First-principles data

TaMo3 [P4/nmm, no. 129] by DFT (LDA) → calculated band gap 0.00 eV
W2Mo2Te7Se [Pm, no. 6] by rev-vdW-DF2 → directionally averaged hole effective mass (harmonic mean) 1.358 m₀, ΔH_mix relative to WMoSe4 (P-6m2) and WMoTe4 (P-6m2) 15.84 meV atom⁻¹
Pb3CdSe2Te2 [R3m, no. 160] by PET-MAD-S 1.6 (machine-learned potential) → formation energy from the elements -0.57 eV atom⁻¹
NaZn2GaO4 [I-42m], +1% biaxial strain in the (110) plane by DFT-r2SCAN → ε_zz (z normal to the (110) plane) -1.065 %
Y3NO3 [R-3m] by DFT-r2SCAN → m_e* 0.58 m₀
Ti2Si3C5 [P3m1, no. 156] by SCAN (remark: doubtful: it includes the strain energy of another functional's geometry) → formation energy from the elements -0.23 eV atom⁻¹
WIr4Al3 [P4/mmm, no. 123] by DFT-PBEsol → K_0 266 GPa
Ge2NiH6 [P-3m1, no. 164] by DFT-HSE06 → calculated band gap 0.00 eV
SnPS3 [R-3, no. 148], under uniaxial strain of -1% in the [11-20] direction by r2SCAN+rVV10 → energy relative to the unstrained structure -0.080 meV atom⁻¹, uniaxial stress σ (positive in tension) 0.081 GPa
Sc3CuAl3Si2 [P-62m] by optB88-vdW → calculated band gap 0.00 eV
Ba4P2S [Cmce] by HISS+SOC → directionally averaged hole effective mass (harmonic mean) 0.637 m₀, Γ-point frequency of the computational cell's topmost phonon branch 296.3 cm⁻¹
CuSbSn [F-43m, no. 216] by DFT (LDA) → lowest zone-center optical phonon frequency (negative if imaginary) 96.44 cm⁻¹
Mg2C3 (dimagnesium tricarbide) [C2/m, no. 12], under uniaxial strain of +2.4% in the [001] direction by MN15-L → calculated band gap 1.69 eV
Sr2NaLaIr [P4/mmm, no. 123] by BLYP → lowest zone-center optical phonon frequency (negative if imaginary) 55.20 cm⁻¹
In4AlGaP2As4 [Cm, no. 8] by DFT-HSE06 → calculated band gap 0.96 eV
Mn3FeNi2 [P4/mmm, no. 123] by DFT-r2SCAN → formation energy from the elements -0.16 eV atom⁻¹
ordered Si0.5Sn0.5 [P63mc, no. 186], +2% biaxial strain in (0001), no Poisson relaxation by DFT (LDA) → energy relative to the unstrained structure 10.23 meV atom⁻¹, average in-plane stress (tensile positive) 2.901 GPa
ordered Hf0.25Zr0.75N [Pmmm, no. 47] by DFT-PBEsol → unit-cell parameter a 3.204 Å, b-axis lattice constant 4.542 Å, unit cell dimension c 6.430 Å, theoretical density 9.018 g/cm^3, ⟨d_NN⟩ 2.256 Å
Nb6C2ON3 [Cm, no. 8] by DFT-r2SCAN → shortest C–neighbor distance in the first coordination shell 2.073 Å, longest C bond length in the first coordination shell 2.198 Å
VMoF6 [R-3, no. 148], under uniaxial strain of +1.5% in the [11-20] direction by DFT-r2SCAN → maximum atom-resolved spin moment 1.924 Bohr magnetons, energy relative to the unstrained structure 0.304 meV atom⁻¹, uniaxial stress σ (positive in tension) 0.507 GPa
SrNiGe2 [R-3m] by BEEF-vdW → near-Fermi-level density of states (DOS, window half-width ≈ 0.2 eV) 0.337 states/eV per atom, ⟨v_F⟩ 6.454 10⁵ m/s
Ga3B2NSb4 [R3m, no. 160] by DFT-HSE06 → volume 20.6 Å3/atom
LiZrPdAl [F-43m, no. 216] by PET-MAD-S 1.6+D3(BJ) (machine-learned potential) → isotropic aggregate V_P 5.689 km s⁻¹, transverse elastic wave velocity in the polycrystal 3.165 km s⁻¹, Debye temperature Θ_D from the average sound velocity 419.6 K
HgPbZn3S3Te2 [Cm, no. 8] by r2SCAN+rVV10 → formation energy from the elements -0.55 eV atom⁻¹
VAu [P4/nmm], at 16 GPa by BEEF-vdW (remark: doubtful: the cells may be in different spin or electronic states, so their differences needn't come from the stated change) → lowest zone-center optical phonon frequency (negative if imaginary) 99.53 cm⁻¹
MgHfIrGa [F-43m, no. 216] by SevenNet-l3i5 (machine-learned potential) → polycrystalline shear modulus in the Voigt-Reuss-Hill approximation 17.89 GPa, Young's modulus (Voigt–Reuss–Hill average) 51.32 GPa, stiffness matrix element C11 138.5 GPa, stiffness matrix element C12 125.7 GPa, stiffness matrix element C44 34.50 GPa, ν (Hill average) 0.434
HfTiS4 [P-3m1] by r2SCAN+D3(BJ) → volume 20.8 Å3/atom
Al6PAs5 [P-4m2, no. 115], pressurized to 3 GPa by M06-2X → calculated band gap 3.99 eV
MgCdGe2As4 [I-4, no. 82], under uniaxial strain of +1% in the [100] direction by DFT-HSE06 → unit cell dimension c 11.16 Å, theoretical density 4.815 g/cm^3, ⟨d_NN⟩ 2.492 Å, shortest Mg–neighbor distance in the first coordination shell 2.619 Å, longest Mg bond length in the first coordination shell 2.620 Å, avg. transverse strain ε_T -0.348 %
Ba4As2HBr [R-3m], -1.5% biaxial strain in the (0001) plane by DFT-PBEsol → volume 33.3 Å3/atom
HgMgC4N4S4 [I-4, no. 82] by DFT-r2SCAN → directionally averaged hole effective mass (harmonic mean) 3.060 m₀
L12 Ni3Fe, under uniaxial strain of -1% in the [110] direction by DFT-r2SCAN → net magnetic moment μ 1.32 μB per atom; vs experiment: unstrained Fe0.25Ni0.75 (Pm-3m): saturation moment per atom 1.22 μB (single crystal, 300 K, atomically ordered, volume magnetization)